{"compound": "ClF3 adsorbed on TiN(111), with a full layer of NH in the places of the next N", "system": "coverage 1.08 per nm², reacted: split into F2Cl (on Ti) and F (on Ti), 1 Cl-F bond opened", "method": "r²SCAN+rVV10", "remark": "an idealized termination", "shortest F_ads–Ti_surf bond distance [Å]": 1.81, "shortest hydrogen bond donated by surface N-H groups, H···F distance [Å]": 2.13}
{"compound": "substitutional N at the O site in low-density amorphous InGaZnO4 (ρ = 5.24 g/cm³)", "system": "O position with first-shell Ga at 1.81, 1.86 Å and Zn at 2.00 Å in the undefected host, E_F at the CB minimum, (1/2)N2 and (1/2)O2 as energy references", "method": "r²SCAN", "remark": "a learned potential made the glass; not checked against measurements, and a related check on crystals missed; a single hole may be bound too weakly; one site in one model", "energy required to form the defect in charge state 0 [eV]": 4.47}
{"compound": "monoclinic HfO2", "space_group": "P21/c", "system": "Ta_Hf, charge 0, spin 1/2, about C1 symmetry, nucleus: Ta with 7 O at 2.01 to 2.22 Å, part of the defect and with the most spin", "method": "r²SCAN on HSE06 geometries", "remark": "transition-metal guests' couplings missed their lab check; the orbital term is left out, and may be large; the isotropic part lacks core polarization; in a test radical the isotropic part was over 25% off the all-electron value", "axial component b of the ¹⁸¹Ta hyperfine tensor (A∥ = A_iso + 2b) [MHz]": 64.3}
{"compound": "amorphous SiO2 of ordinary density, built by bond switching", "system": "reaction Si-O + NH3 → Si-NH2 + H-O of one molecule with one Si-O bond, at one 1.61 Å bond picked as typical, with the attacked Si bonded to 4 O, and the leaving O to 2 Si at an angle of 146° to the bond", "method": "r²SCAN on r²SCAN+rVV10 geometries", "remark": "the same calculation in r2SCAN+rVV10 missed its lab check on reaction energies; the glass is a bond-switching model; other bonds change too", "overall reaction energy from the free gas molecule and guest-free glass to the product (negative if downhill) [eV]": 1.20}
{"compound": "thermal ALD of Al3Ti on Al-terminated Al3Ti(110) from TiCpCl3, then Al(N(CH3)2)3, then H2", "system": "doses: 10 Pa for 2 s then 100 Pa for 10 s then 100 Pa for 10 s, with 5 s purges", "method": "a mean-field microkinetic model on r²SCAN+rVV10//rev-vdW-DF2 (worse than guessing on published processes)", "remark": "this model missed its lab check; the model has no sink for the precursor's carbon, so any that stays limits growth; no growth of Al3Ti, with solid AlN favoured; that may be false, as this functional puts deposition too far uphill; not yet steady", "net Al gain per ALD cycle at a substrate temperature of 400 °C [atoms/nm²]": 0.11, "net Ti gain per ALD cycle at a substrate temperature of 400 °C [atoms/nm²]": 0.00}
{"compound": "clean α-Al2O3(0001)", "system": "intact adsorbed AlMe2Cl, surface coverage 0.73 nm⁻²", "method": "r²SCAN on r²SCAN+rVV10 geometries", "ΔE_vac relative to the adsorbate-free surface [eV]": -0.15}
{"compound": "BN", "space_group": "F-43m", "system": "slip by 1/2[1-10] on (111), in the shuffle set, under 3% compressive strain along the plane's normal, counting the work against that constant stress", "method": "r²SCAN", "remark": "not checked against measurements", "γ_usf, relaxed parallel as well as perpendicular to the slip plane [mJ/m²]": 7680, "u_max/u_slip on the γ-line, relaxed both normal to the plane and sideways": 0.5}
{"compound": "the gas-phase oxidative addition IrCl(CO)3 + H2O → IrH(OH)Cl(CO)3", "method": "ωB97X-D3(BJ)", "activation entropy ΔS‡ at 298 K and 1 bar for the singlet pathway from isolated reactants [J/(mol K)]": -141.8, "zero-point vibrational energy contribution to the enthalpy of activation from separated reactants along the singlet path [kJ/mol]": -2.4}
{"compound": "Ti substituting for Si at the coincidence interface of C54 TiSi2(001) with Si-terminated 3C-SiC(111)", "system": "substituting for Si 1.1 Å from the interface plane, one antisite atom per 0.59 nm², matched at 3:7 surface cells, rotated by 10.7°, SiC strained by 1.6% and 1%, with a the shortest axis and c the longest", "method": "r²SCAN", "remark": "not checked against measurements; an idealized interface, with no sites tried inside the SiC", "E_seg vs. substitutional solute in bulk TiSi2 (E_seg < 0: segregation favored) [eV]": -1.72}
{"compound": "clean Ru(0001)", "system": "TiI4 adsorbed, A = 1.01 nm² per cell", "method": "r²SCAN+rVV10", "adsorption-induced change in cell dipole moment, positive with the positive end outward [e Å]": 0.07, "change in work function upon adsorption [eV]": -0.17, "ZPVE contribution to the adsorption energy [eV]": 0.01, "entropy of adsorption in the harmonic approximation at 250 °C and 1 bar [J/(mol K)]": -196}
{"compound": "the reaction 2 PtCl2(CO)2(g) + 2 SiH2I2(g) → Pt2Si(s) + SiCl4(g) + 4 CO(g) + 2 H2(g) + 2 I2(g)", "method": "optB88-vdW//rev-vdW-DF2", "remark": "this method missed its lab check, putting depositions too far uphill", "reaction energy (electronic) [eV]": -0.40, "reaction free energy at 200 °C with each gas at 1 bar [eV]": -3.46, "reaction free energy at 300 °C with each gas at 1 bar [eV]": -4.03, "reaction free energy at 400 °C with each gas at 1 bar [eV]": -4.60}
{"compound": "SiHCl3 adsorbed on Si-terminated CoSi2(111) precovered with 9.0 Cl per nm²", "system": "1.12 nm² cell", "method": "rev-vdW-DF2", "remark": "the surface itself rearranges; may include a further rebuilding of the surface", "q_Bader(ads) [e]": 0.01, "Δφ on adsorption [eV]": -0.25, "maximum harmonic vibrational wavenumber of the adsorbate [cm^-1]": 2234}
{"compound": "(2×1) Si(100) with H on every dimer atom, one each", "system": "etch step (*Si)2(*SiH)SiF + HF(g) + H2O(g) → (*Si)(*SiH)SiF2 + *SiH + H2O(g) (HF breaking the Si-Si back bond, with H2O as the proton's relay), surface area of 1.18 nm² per cell", "method": "ωB97M-V//r²SCAN+rVV10", "remark": "r2SCAN+rVV10 missed its lab check on barriers; a higher saddle may lie on the way; the saddle covers only a later part of the step", "E(TS) − E(adsorbed state) [eV]": 1.44, "transition-state energy relative to the separated reactants [eV]": 0.57}
{"compound": "beta-Si3N4", "system": "Mn_Si, charge -1, spin 2, about Cs symmetry, nucleus: Si with 4 N at 1.69 to 1.74 Å, 3.04 Å from the atom with the most spin", "method": "r²SCAN on HSE06 geometries", "remark": "the isotropic part lacks core polarization", "²⁹Si a_iso [MHz]": -6.37, "axial spin-dipolar term b of the ²⁹Si A-tensor (A∥ = a_iso + 2b) [MHz]": -0.65}
{"compound": "reaction Mo(PhEt)* → Mo(cyclo[C(CHCH3)CHCHCHCHCH])* + H* on Mo(321)", "system": "PhEt: ethylbenzene", "method": "RPBE//rev-vdW-DF2", "remark": "the barrier may be too low, as DFT didn't follow the whole path", "reaction barrier measured from the adsorbed reactant [eV]": 0.10}
{"compound": "gaseous CrBr3", "method": "ωB97M(2)//PBE0-D3(BJ)", "relative energy of the broken-symmetry doublet (quartet = 0) [kJ/mol]": 82.1}
{"compound": "an isolated pair of neutral B and Sc atoms", "system": "lowest electronic state found, positive if the Sc end is positive", "method": "scalar-relativistic r²SCAN", "dipole moment at a separation of 0.8 Å [D]": 3.53, "dipole moment at a separation of 0.9 Å [D]": 4.53, "dipole moment at a separation of 1 Å [D]": 5.36, "dipole moment at a separation of 1.1 Å [D]": 5.97, "dipole moment at a separation of 1.2 Å [D]": 6.30, "dipole moment at a separation of 1.3 Å [D]": 6.43}
{"compound": "gas-phase dissociative ionization e⁻ + GaH(OMe)2 → Ga(OMe)2⁺ + H + 2 e⁻", "method": "CCSD(T)//ωB97X-D3(BJ)", "remark": "not checked against measurements", "thermodynamic threshold energy at 0 K [eV]": 10.81}
{"compound": "fluorite CaF2", "system": "Sc_Ca", "method": "r²SCAN with HSE06 band edges", "remark": "this method missed its lab check on levels", "ZPL (h⁺ capture at q = 0) [eV]": 7.59, "structural relaxation energy after a defect of charge 0 captures a hole [eV]": 1.61, "average phonon energy for hole capture in charge state 0 [meV]": 50, "lower bound on the HR factor for hole capture at charge 0": 32.5, "classical NMP hole-capture barrier (initial charge state 0) [eV]": 5.56, "PL FWHM (300 K, hole capture, initial charge 0) [eV]": 0.77}
{"compound": "scission of the Si–N bond in a corner SiH-NH moiety of the Si4(NH)6 cage, a molecular model of silicon nitride with H substituents at the remaining corners, by aqueous HF2⁻", "system": "with 3 extra explicit water molecules and 1 M etchant, via an associative route", "method": "ωB97M-V/C-PCM//B3LYP-D4", "remark": "this method missed its lab check; the change with temperature is unreliable; ωB97M-V's Si-N barriers are far below those from measured etch rates", "log10 of the pseudo-first-order Eyring rate constant per bond in s⁻¹ at 80 °C and 1 mol/L etchant": 3.6}
{"compound": "gas-phase reaction [In(SiH3)3]2 → 2 In(SiH3)3", "method": "r²SCAN-D4//PBE0-D3(BJ)", "remark": "not checked against measurements", "ΔH_diss at 298 K [kJ/mol]": 81.0}
{"compound": "NiAl", "space_group": "Pm-3m", "system": "V_Ni–Cl complex", "method": "r²SCAN+rVV10 on rescaled r²SCAN geometries", "remark": "not checked against measurements; the small cell strains the interstitial, raising its energy", "common logarithm of the vacancy content per matrix atom that puts half of the Cl in Cl–vacancy complexes at 100 °C": -43.8, "common logarithm of the vacancy content per matrix atom that puts half of the Cl in Cl–vacancy complexes at 400 °C": -24.6, "common logarithm of the vacancy content per matrix atom that puts half of the Cl in Cl–vacancy complexes at 800 °C": -15.7}
{"compound": "acetylacetone (enol) adsorbed on bare wurtzite ZnO(10-10)", "system": "non-dissociative adsorption, θ = 0.75 nm⁻²", "method": "r²SCAN+rVV10", "remark": "at best metastable, as a reacted form is lower in r2SCAN+rVV10", "shortest C_ads–Zn_surf bond distance [Å]": 2.07, "shortest O_ads–Zn_surf bond distance [Å]": 1.96, "shortest C_ads–O_surf bond distance [Å]": 1.51, "H-bond distance (shortest), adsorbate O-H donor, H···O acceptor [Å]": 1.78, "largest change in C-C bond length on adsorption [Å]": 0.162, "maximum adsorption-induced C–O bond length change [Å]": 0.067}
{"compound": "WBr2_ads → WBr_ads + Br_ads on silicon-terminated tetragonal WSi2(112)", "method": "rev-vdW-DF2", "remark": "this method missed its lab check", "reaction barrier measured from the adsorbed reactant [eV]": 0.38}